Within r2SCAN+rVV10, NaGeSbTe3 (space group P3m1) is found to have a calculated density of 5.61 g/cm3, a formation energy with respect to competing phases of 23 meV atom⁻¹ and an atomisation energy per atom of 2.94 eV per atom. When Ge0.5Na0.5Sb0.5Te1.5 (alloy, cubic, Fm-3m) is measured, the density is 5.64 g/cm³ (calculated from lattice parameters; quenched, metastable).